SnZrO₃ (space group R3̄), atomically thin sheet, number of layers: 2 / GW (G₀W₀@r2SCAN) / calculated Eg: 4.20 eV
β-copper monoiodide (space group P3̄m1), atomically thin sheet, number of layers: 2 / HSE06+D3 / calculated Eg: 3.16 eV; vs measured: bulk CuI (F-43m): band gap 3.1 eV (approximate value)
Y₂OsNiSi₃Ge (space group Pm) / HSEsol / calculated Eg: 0.00 eV
NbNiAs, thin (100)-oriented layer, t ≈ 9 Å, outermost As atoms replaced with Ge / HISS+SOC / calculated Eg: 0.00 eV
Sr₂OTe (space group Cmcm) / HISS+SOC / calculated Eg: 2.54 eV
WMo₂Ge₆(010) slab (space group Immm), thickness t = 12.3 Å / HSE06 hybrid DFT / calculated Eg: 0.00 eV
anatase titanium(IV) oxide / TASK / calculated Eg: 3.07 eV; vs measured: band gap 3.2 eV (anatase, bulk)
silicon(IV) oxide, thin (101̄1)-oriented layer, approximately 14 Å thick / HSE06 hybrid DFT / calculated Eg: 3.93 eV